r2SCAN predicts that an As dangling bond backed by one each of As, Ga and In, with an S atom added, near the interface of Al2O3 on As-terminated In0.5Ga0.5As(001) (0.9 Å into the In0.5Ga0.5As from interface 1, the upper As-terminated (001) face of In0.5Ga0.5As against Al2O3) (remark: one site in one model; one charge is only metastable; a lower structure may be missing; the passivant also bonds to other atoms; includes a wider rearrangement of the stack; the same calculation in HSE06 missed its lab check) has a thermodynamic charge-state transition energy (+1/0) from the valence band top of In0.5Ga0.5As of -0.19 eV, a thermodynamic charge-state transition energy (+1/-1) from the valence band top of In0.5Ga0.5As of -0.36 eV and a thermodynamic charge-state transition energy (0/-1) from the valence band top of In0.5Ga0.5As of -0.54 eV. r2SCAN gives In on P's site near the interface of pseudomorphic In0.5Ga0.5As on InP(001) (2.1 Å into the InP from interface 1, at a site bonded to 4 In) (remark: one site in one model; one charge is only metastable; the same calculation in HSE06 missed its lab check) a thermodynamic charge-state transition energy (+2/+1) from the valence band top of In0.5Ga0.5As of -0.27 eV, a thermodynamic charge-state transition energy (+1/0) from the valence band top of In0.5Ga0.5As of -0.01 eV, a thermodynamic charge-state transition energy (0/-1) from the valence band top of In0.5Ga0.5As of 0.28 eV and a thermodynamic charge-state transition energy (-1/-2) from the valence band top of In0.5Ga0.5As of 0.70 eV. HSE06 predicts that V_As near the interface of coherently strained In0.5Al0.5As on In0.5Ga0.5As(001) (8.1 Å into the In0.5Al0.5As from interface 2, at a site bonded to 2 Al + 2 In) (remark: one site in one model; one charge is only metastable; includes a wider rearrangement of the stack; this method missed its lab check) has a thermodynamic charge-state transition energy (-1/-2) from the valence band top of In0.5Ga0.5As of 1.30 eV, a (-1/-2) charge transition level below the CBM of In0.5Ga0.5As of -0.79 eV, a thermodynamic charge-state transition energy (-1/-2) from the valence band top of In0.5Al0.5As of 1.53 eV and a (-1/-2) charge transition level below the CBM of In0.5Al0.5As of -0.20 eV.